Computed values

An ordered alloy formed by replacing 1 out of every 8 Al atoms with Zn in AlN (aluminum nitride) (#186) (wurtzite-type, uncharged Al7ZnN8 cell in space group P3m1, under pure shear stress along [-12-10] on (10-10), remaining stresses relaxed) was studied in r2SCAN, where its net magnetic moment of the 16-atom cell under a shear strain of 0% equals 1 Bohr magnetons, its net magnetic moment of the 16-atom cell under a shear strain of 1.4% equals 1 Bohr magnetons, its net magnetic moment of the 16-atom cell under a shear strain of 3.5% equals 1 Bohr magnetons, its net magnetic moment of the 16-atom cell under a shear strain of 7% equals 1 Bohr magnetons, its net magnetic moment of the 16-atom cell under a shear strain of 10.5% equals 0.99 Bohr magnetons and its net magnetic moment of the 16-atom cell under a shear strain of 14% equals 0.96 Bohr magnetons.
Within ωB97M-V//ωB97X-D3(BJ), the RhH⁺ + PF3⁻ channel in the electron-impact ion-pair dissociation of gas-phase RhH(PF3) (remark: not checked against measurements; unsure, as CCSD(T) disagrees) is found to have a 0 K thermochemical threshold energy of 10.54 eV.
Within rev-vdW-DF2 with spin-orbit coupling, an antiparallel bilayer of boron phosphide on MoS2 in AbA Cb stacking (sites lettered from the bottom, anions in capitals, strained to a common lattice) (remark: not checked against measurements) is found to have a K-point valence band edge referenced to the upper vacuum level of -5.314 eV, a VBM weight on layer 1 from the bottom of 19 %, a VBM weight on layer 2 from the bottom of 81 %, a conduction band edge at K with respect to the vacuum level above the slab of -4.410 eV, a CBM weight on layer 1 from the bottom of 11 % and a CBM weight on layer 2 from the bottom of 89 %.
Within RPBE ΔSCF on r2SCAN+rVV10 geometries, a Cl atom (in BCl2; bonded to B, and to Ru of the surface; one of 2 alike) of reacted BCl3 (split into BCl2 (on Ru) and Cl (on Al and Ru)) on clean (110) surface of RuAl (surface coverage 1.00 nm⁻²) (remark: not checked against measurements; other products may be lower) is found to have a Cl 2p3/2 binding energy shift relative to Cl bonded to B in gas-phase BCl3 (work function of the adsorbate-free surface added) of -2.97 eV.
CrB-type scandium monosilicide (#63) (no grain boundaries, completely diffuse surface scattering, orientation average) was studied in PBEsol + a Boltzmann size-effect model (remark: not checked against measurements; its bulk resistivity comes from a calculation that missed its lab check), where its ρ_film (5 nm, 295 K) equals 54.5 uOhm cm, its ρ_film (10 nm, 295 K) equals 41.0 uOhm cm, its ρ_film (20 nm, 295 K) equals 33.9 uOhm cm and its ρ_film (50 nm, 295 K) equals 29.7 uOhm cm.
single Ru atom on free-standing ML h-BN with an N-rich 5-7 tilt grain boundary (N-N bonds, misorientation 21.8°) (adatom site after deposition from below) was studied in r2SCAN+rVV10 (remark: this method missed its lab check), where its z − z_mid, with z_mid the mid-plane of the sheet equals -2.00 angstrom.
Substitutional Er on the In site in cubic InP (F-43m) (1 × 10²⁰ neutral defects per cubic centimeter) was studied in HSE06 (partly with r2SCAN force constants) + T-matrix and Boltzmann transport (remark: the same calculation in r2SCAN missed its lab check), where its average phonon-defect scattering rate at 0.5 THz due to the mass difference only equals 0.010 ns⁻¹, its average phonon-defect scattering rate at 1 THz due to the mass difference only equals 0.27 ns⁻¹, its average phonon-defect scattering rate at 1.5 THz due to the mass difference only equals 4.6 ns⁻¹, its average phonon-defect scattering rate at 2 THz due to the mass difference only equals 18 ns⁻¹ and its average phonon-defect scattering rate at 3 THz due to the mass difference only equals 9.4 ns⁻¹.
the gas-phase dissociative ionization e⁻ + Ru(cod) → Ru⁺ + cod + 2 e⁻ (cod: 1,5-cyclooctadiene) was studied in ωB97M-V//ωB97X-D3(BJ) (remark: not checked against measurements; far from the other functionals; an atom's spin-orbit lowering may be too small), where its 0 K thermochemical threshold energy equals 9.77 eV.
the gas-phase reaction Sb(OtBu)3 → Sb(OH)(OtBu)2 + Me2C=CH2 was studied in ωB97M(2)//PBE0-D3(BJ) (remark: not checked against measurements), where its ΔH‡_298K for a single step equals 226.4 kJ mol⁻¹.
the gas-phase reaction Al(NH2)(NMe2)2 → Al(NMe2)2 + NH2 was studied in PBE0-D3(BJ), where its interatomic distance from aluminum to the nitrogen atom of the leaving ligand in the reactant equals 1.772 angstrom, its total Wiberg-Mayer bond order to the leaving ligand equals 0.90, its relaxed force constant (1/compliance constant) of the scissile bond equals 382 N/m, its q_Bader(LG), reactant (LG = leaving group) equals -0.81 e and its electronic dissociation energy to frozen fragments equals 445 kJ mol⁻¹.
Within r2SCAN ΔSCF on r2SCAN+rVV10 geometries, an As atom (bonded to 3 H, and to Ni of the surface) of intact adsorbed AsH3 on clean (110) surface of NiAl (surface coverage 1.08 nm⁻²) (remark: not checked against measurements; at best metastable, as a reacted form is lower) is found to have a XPS chemical shift of As 3d5/2 vs. As bonded to 3 H in AsH3(g) (adsorbate-free surface work function added) of -1.47 eV, an initial-state As 3d5/2 binding energy shift (vs. As bound to 3 H in gaseous AsH3, work function of the adsorbate-free surface added) of 1.86 eV and a screening contribution to the As 3d5/2 binding energy shift with respect to As bound to 3 H in gaseous AsH3, with the work function of the adsorbate-free surface added of -3.33 eV.
Within r2SCAN, an O atom (bonded to 1 In, 1 Ga and 1 Zn; 3.12 Å from the defect) at an O vacancy (charge +2; the missing O was bonded to 3 In and 1 Ga; nearest metals In at 2.1 Å, Ga at 2.3 Å, In at 2.5 Å, In at 3.0 Å and Ga at 3.3 Å) in non-crystalline InGaZnO4 (remark: such values missed their lab check; a learned potential made the glass; includes a lasting rearrangement of the glass) is found to have a ¹⁷O quadrupolar coupling constant C_Q of 5.41 MHz and an asymmetry parameter of the nuclear quadrupole interaction of 0.40.
Within rev-vdW-DF2//r2SCAN+rVV10, the reaction Hf(NMe2)4 → Hf(NMe2)3* + NMe2* (Hf(NMe2)4 = tetrakis(dimethylamido)hafnium) at a full inhibitor layer of CF3COOH (bound by CF3COOH → C2O2F3* + ½ H2; 6.3 per nm²), less one molecule per cell, on bare Ru(0001) (1.57 nm² cell) (remark: not checked against measurements; the adsorbed precursor is ionized, so this holds only at about one per cell; the inhibitors move aside, over an unknown barrier) is found to have a transition-state energy relative to the adsorbed state of 2.27 eV.
An inhibitor layer of trimethoxy(phenyl)silane (bound by SiPh(OMe)3 → SiC9H13O3* + ½ H2) on bare W(110) (1.48 nm² cell) was studied in RPBE//r2SCAN+rVV10 (remark: r2SCAN+rVV10 missed its lab check on layers' densities and losses; a molecule has in effect broken), where its reaction energy per added molecule from 0.7 to 1.3 per nm² equals 0.85 eV and its reaction energy per added molecule from 1.3 to 2 per nm² equals 1.43 eV.
Within r2SCAN+rVV10, polar orthorhombic (Pca21) Hf0.5Zr0.5O2 with La on 6.25% of the cation sites and compensating vacancies on 1.56% of the O sites (clamped to the polar phase's (001) plane at +2% biaxial strain, in its own lowest orientation, one quasi-random Hf15Zr15La2O63 cell) is found to have a Bader charge of La (average) of 2.15 e, a Bader charge of Hf (average) of 2.73 e, a Bader charge of Zr (average) of 2.68 e and a Bader charge of O (average) of -1.36 e.
Within r2SCAN+rVV10//rev-vdW-DF2, the surface reaction BH3_ads → BH2_ads + H_ads on Mo(110) with 5.3 × 10¹⁴ cm⁻² of preadsorbed Cl (slab cell with a surface area of 1.12 nm²) (remark: the same calculation in rev-vdW-DF2 missed its lab check on clean surfaces' barriers; any barrier to entering the layer is left out) is found to have a transition-state energy referenced to the vapor-phase reactant of -2.27 eV.
Within RPBE ΔSCF on r2SCAN+rVV10 geometries, a surface Ir atom (bonded to 9 Ir, and to I of the adsorbate; 1.3 Å below the adsorbate-free surface's top heavy atom; one of 3 alike) beside reacted HI (split into I (on Ir) and H (on O)) on (2×2) phase of fcc-site O on Ir(111) at 1/4 ML coverage (surface coverage 0.98 nm⁻²) (remark: its lab check passed, but had no case like this; other products may be lower) is found to have an EB(Ir 4f7/2) (EF = 0, calibrated to one experimental line) of 60.48 eV and an Ir 4f7/2 relative binding energy (substrate line set to zero) of -0.33 eV.
Within rev-vdW-DF2//r2SCAN+rVV10, the reaction hexyne → C6H10* (in which the surface's Si-N bond parts; hexyne = 3-hexyne) on amorphous Si3N4 surface with 4.3 NH2 nm⁻² and 4.3 NH nm⁻² (in-plane cell area 1.16 nm²) (remark: r2SCAN+rVV10 missed its lab check on barriers; its edge-sharing tetrahedra may be unusually reactive; one patch of a glass that a learned potential made; the adsorbed and transition states count from slightly different forms of the surface; the reference surface relaxed to a lower form; the slab has a lower form; the surface rearranged as it relaxed) is found to have a transition-state energy relative to the adsorbed state of 1.87 eV.
H(i)–N(i) in wurtzite gallium(III) nitride (charge 0, atom: Ga with 4 N at 1.86 to 1.94 Å, 2.8 Å from the defect) was studied in HSE06 ΔSCF on r2SCAN geometries (remark: such values missed their lab check, which had only other elements), where its Ga 2p core-level binding energy shift from the defect-free crystal equals -0.29 eV.
O interstitial in 1:1:2 (In:Ga:Zn) amorphous In-Ga-Zn oxide (peroxo site, q = 0 geometry: d(O–Zn) = 2.01 Å, d(O–In) = 2.17 Å, d(O′–Zn) = 1.97 Å, d(O′–In) = 2.29 Å) was studied in HISS (remark: a learned potential made the glass; not checked against measurements, and a related check on crystals missed; one site in one model; includes a lasting rearrangement of the glass), where its (-2/0) CTL below the CBM equals 1.21 eV and its (-2/0) CTL above the VBM equals 2.21 eV.
Within r2SCAN ΔSCF, Al(Hf)–Va(O) in monoclinic hafnium dioxide (#14) (charge +1, on the O site with 3 Hf at 2.04 to 2.14 Å, atom: Al with 5 O at 1.83 to 2.06 Å, part of the defect) (remark: such values missed their lab check, which had only other elements) is found to have an Al 2p BE shift referenced to the aluminum-on-hafnium defect with charge -1 of 0.43 eV, an initial-state term of ΔEB(Al 2p) (reference: Al on the Hf site, defect charge -1) of 0.42 eV and an Al 2p XPS shift due to final-state effects (referenced to aluminum substituting for hafnium in the -1 charge state) of 0.01 eV.
the reaction Ti(CH3CH(CH3)O)4(g) + 3 Al(CH3)3(g) → Al3Ti(s) + 4 CH3C(CH3)O(g) + 3 CH3CCH(g) + 19/2 H2(g) was studied in optB88-vdW//rev-vdW-DF2 (remark: this method missed its lab check, putting depositions too far uphill), where its ΔEel for the reaction equals 14.67 eV, its ΔG_rxn (200 °C, each gas at 1 bar) equals 5.34 eV, its ΔG_rxn (300 °C, each gas at 1 bar) equals 3.80 eV and its ΔG_rxn (400 °C, each gas at 1 bar) equals 2.25 eV.
An O atom (bonded to 2 In and 1 Ga; to 3 In and 1 Ga without the defect; 3.12 Å from the defect) at an O vacancy (charge 0; the missing O was bonded to 3 In and 1 Ga; nearest metals In at 1.4 Å, Ga at 2.1 Å, In at 2.3 Å, In at 2.6 Å and Zn at 3.3 Å) in amorphous In-Ga-Zn oxide (In:Ga:Zn = 3:2:1) was studied in r2SCAN (remark: such values missed their lab check; a learned potential made the glass; it may ionize in a larger cell), where its ¹⁷O quadrupolar coupling constant C_Q equals 3.22 MHz and its asymmetry parameter of the nuclear quadrupole interaction equals 0.78.
An O atom (in C5H9O2; bonded to C, and to Si of the surface; accepting an H bond from O) of reacted acetylacetone (enol) (turned into C5H9O2 (with H from the slab, on Si)) on Si(100)-(2×1), with one H on each dimer atom (coverage 0.85 per nm²) was studied in HSE06 ΔSCF on r2SCAN+rVV10 geometries (remark: other products may be lower), where its EB(O 1s) (adsorbate-free surface E_vac = 0, calibrated to one experimental line) equals 536.28 eV.